Q: What does HSE06 give for InGa5As6 (P31m, trigonal) (remark: doubtful: it includes the strain energy of another functional's geometry)?
A: The excess enthalpy over a mechanical mixture of P63mc InAs and P63mc GaAs is 8.370 meV atom⁻¹.